compound & space group & method & remark & calculated minimum direct band gap [eV] \\
\hline
V$_2$MoO$_8$ & #35 & HSE06 hybrid DFT & doubtful: it relaxed to a cell whose proportions differ from the given one's by over 8% & 3.094 \\
Ca$_3$Al$_2$S$_6$ & #146 & HSE12s & - & 3.310 \\